Interstitial Pt in zinc-blende InAs in F-43m was studied in HSE06 (remark: a lower state may be missing; this method missed its lab check on levels), where its E_ZPL (hole capture, initial charge 0) equals 0.26 eV, its structural relaxation energy after a defect of charge 0 captures a hole equals 0.17 eV, its average phonon energy for hole capture in charge state 0 equals 17 meV, its Huang–Rhys factor S (lower bound, hole capture, q = 0) equals 9.8 and its classical activation energy for non-radiative capture of a hole by the defect with charge 0 equals 0.01 eV.
the gas-phase reaction Si(vinyl)F3 → SiHF3 + C2H2 was studied in CCSD(T)//PBE0-D3(BJ) (remark: not checked against measurements), where its HTS − H_reactants at 298 K, single step equals 387.7 kJ mol⁻¹.